First-principles data

At the PET-MAD-S 1.6 (machine-learned potential) level, MoTaC2 in C2/m, no. 12 shows an average volume per atom of 10.8 Å³ per atom.
According to LAK, trigonal Se (+2% biaxial strain parallel to (0001)) has a calculated Eg of 1.46 eV. In the lab, unstrained Se (P3121) shows a band gap of 1.8 eV (0 K).
At the PET-OMAD-S (machine-learned potential) level, Al2InSc3N6 in P3m1, no. 156 shows a heat of formation of -1.40 eV atom⁻¹.
At the GGA-PBE level, Ga2AsSb in R3m (on the lattice of Al2AsSb) (remark: doubtful) shows a density of states within about 0.2 eV of the Fermi energy of 0.033 states/eV per atom.